Computed values

- Hf2Zr2TeSe3S4, sheet: SevenNet-l3i5 (machine-learned potential) mixing energy relative to isostructural Hf2Zr2Se3S5 and Hf2Zr2Te5Se3 sheets -5.825 meV per atom